First-principles data

Ba2ScGaO5 [Imma] / r2SCAN shifted to the HSE06 gap / threshold energy for direct absorption of 1 per micrometer 4.79 eV / theoretical absorption edge offset above E_g 0.37 eV / threshold energy for direct absorption of 10 per micrometer 5.73 eV / α at 589 nm (direct transitions only) 0.00 per μm / η_max of an ideal 0.5 μm thick solar cell (direct transitions only) 0.0 %
Na₂PoO₆H₄ [#15] / r2SCAN+rVV10 shifted to the HSE06 gap / threshold energy for direct absorption of 1 per micrometer 3.48 eV / theoretical absorption edge offset above E_g 0.31 eV / threshold energy for direct absorption of 10 per micrometer 4.02 eV / α at 589 nm (direct transitions only) 0.00 per μm / η_max of an ideal 0.5 μm thick solar cell (direct transitions only) 1.8 %